DFT results

With r2SCAN on HSE06 geometries, we obtain for Hf<sub>Ge</sub>–V<sub>Ge</sub> in α-quartz germania in P3<sub>1</sub>21, #152 (charge -1, spin 1/2, about C1 symmetry, nucleus: Ge with 4 O at 1.73 to 1.85 Å, 2.73 Å from the atom with the most spin) a ⁷³Ge NQCC (eQV_zz/h) of -28.2 MHz and a spin density integrated over the atom's Voronoi cell of -0.003 electrons.